Simulation summary

formula & space group & case & theory & remark & result \\
\hline
α-zinc orthovanadate & - & Fe$_{\mathrm{V}}$ defect, site fraction 1/4 & WC & - & ΔE$_{sub}$ 5.89 eV \\
Ge1 In2 Sn1 Te4 & P2/m & Bi$_{\mathrm{Te}}$ defect (next to 2 Ge, 3 In and 1 Sn), dopant: Bi, 12.5% & r²SCAN+SOC & - & density of states N(E) averaged over approximately E$_F$ ± 0.4 eV 0.405 states/eV per atom \\
Bi1 La3 Te2 & C2/m & - & DFT-PBEsol & - & average volume per atom 33.5 Å³ per atom \\
AuAlClBr3 & - & S substituting for Br (site 2 of 3) in a sheet, 1 in 18 & DFT-r2SCAN & doubtful & ionization energy 6.90 eV \\
Pd1 Pt1 Te4 & C2/m & - & DFT-PBEsol & - & bulk elastic modulus 68 GPa \\
Ca2 Cu1 Pt3 & R-3m & neutral V$_{\mathrm{Cu}}$ defect, supercell size: 24 atoms, reference: pure elements & DFT-r2SCAN & - & E$_{form}$ 1.28 eV \\
C5 Hf1 Y4 & I4/m & - & DFT-HSE06 & - & density of states N(E) averaged over approximately E$_F$ ± 0.4 eV 0.518 states/eV per atom \\
Ag1 Hf2 S4 & Fd-3m & - & DFT-r2SCAN & - & E$_{form}$ -1.47 eV/atom \\
Al2 Pd1 Pt8 & C2/m & (100)-oriented surface, t$_{film}$ = 13.3 Å & EAM (force field) & - & surface energy γ 1.72 J/m^2 \\
Pd2 Te3 & R-3c & Br$_{\mathrm{Te}}$ defect, site fraction 1/18 & HSE12s & - & density of states N(E) averaged over approximately E$_F$ ± 0.4 eV 0.440 states/eV per atom \\
FrTlCl3 & Fm-3m & Sn substituting for Tl (site 1 of 2), 1 in 8 & DFT-PBEsol & doubtful & ΔE$_{sub}$ -1.05 eV \\
Hg1 Li1 Pd8 Sb6 Sr4 & I-42m & - & DFT-PBEsol & - & E$_{form}$ -0.77 eV/atom \\
N6 Zn1 & C2 & F$_{\mathrm{N}}$ defect (site 4 of 8), dopant: F, 2.78% & DFT-r2SCAN & - & calculated maximum gap around the Fermi energy 1.906 eV; calculated occupied-unoccupied gap 1.906 eV \\
Au2 Hf1 Pd1 & Pmmn & (001)-oriented surface, t$_{film}$ = 15.0 Å & DFT-r2SCAN & - & vacuum work function 4.54 eV \\
Al4 Sc1 Y5 & P4/mmm & (110)-oriented surface, t$_{film}$ = 10.1 Å & DFT-r2SCAN & - & vacuum work function 3.35 eV \\
Rh1 V1 & Cmmm & (100)-oriented surface, t$_{film}$ = 17.3 Å & BEEF-vdW & doubtful: it includes the strain energy of another functional's geometry & surface energy γ 2.81 J/m^2 \\
Al2 As1 In3 N4 & R3m & - & DFT-PBEsol & - & density of states N(E) averaged over approximately E$_F$ ± 0.2 eV 0.054 states/eV per atom; isotropic shear modulus μ (Hill approximation) 42.88 GPa; VRH Young's modulus 115.2 GPa; elastic tensor component C$_{11}$ 184.6 GPa; elastic tensor component C$_{12}$ 93.78 GPa; elastic tensor component C$_{13}$ 78.09 GPa \\
Cr1 Hf1 P1 & - & thin (001)-oriented layer, t ≈ 8 Å, outermost Hf atoms replaced with Nb & DFT-r2SCAN & doubtful & vacuum work function 4.08 eV \\
Rh8 Ru1 & I4/mmm & (100)-oriented surface, t$_{film}$ = 16.0 Å & DFT-HSE06 & - & vacuum work function 4.36 eV \\
Cr1 Ni2 & I4/mmm & - & BLYP & - & density of states N(E) averaged over approximately E$_F$ ± 0.2 eV 1.122 states/eV per atom; mean Fermi speed 2.949 10⁵ m/s \\
AgGaOS & P21/c & - & sX-LDA & - & calculated minimum direct energy gap 1.490 eV \\
Co3 Mo1 Ni4 & I4/mmm & (100)-oriented surface, t$_{film}$ = 3.5 Å & DFT-r2SCAN & - & average nearest-neighbor distance ⟨d$_{NN}$⟩ 2.367 Å; distance between the top and bottom atomic planes of the slab 1.815 Å; minimum atomic pair distance r$_{min}$ 2.348 Å \\
Cu1 Ge1 Ni1 Zn2 & P2/m & - & HSEsol & - & average volume per atom 13.7 Å³ per atom \\
KBS$_2$ (potassium metathioborate) & R-3c & (11-20)-oriented surface, t$_{film}$ = 7.8 Å & PBEsol+D3(BJ) & - & calculated minimum direct energy gap 2.785 eV \\